Simulation summary

- polar o-phase (Pca21) HfO2 (001) film with 6 layers of metal ions and vacuum on both sides, polar axis c, 1×2 cell, with 2 × (OH⁻ added on the positive face and H⁺ added on the negative face), doped with 2 N for O and 1 O vacancy per 52 Å² cell, dopants in the outermost cation layer at the polarization's positive face: r2SCAN on r2SCAN+rVV10 geometries (remark: not checked against measurements; includes a lasting rearrangement of the host) ΔE_sol (reactant NH3, product H2O) 2.236 eV per N
- polar o-phase (Pca21) ZrO2 (100) film with 6 layers of metal ions and vacuum on both sides, polar axis c, 1×2 cell, bare, doped with 1 N for O and 1 F for O per 51 Å² cell, dopants in the outermost cation layer: LDA on r2SCAN+rVV10 geometries (remark: not checked against measurements) solution energy of N taking up HF and NH3 and giving off H2O 0.942 eV per N, doping-induced change in the vacuum level difference (dopant-side surface minus opposite surface) -0.38 eV